DFT results

LiCuZnMn3O8 (P213), element: Li / r²SCAN+U / mean binding energy Eb of the Li atoms: 4.12 eV / mean deinsertion voltage from the starting composition to the Li-free host: 4.12 V / volume change upon lithium uptake relative to the lithium-free structure: 2.2 % / E_hull of the fully Li-depleted phase (that phase excluded from the hull): 37 meV atom⁻¹ / largest strain induced by complete lithium deinsertion: 3.9 %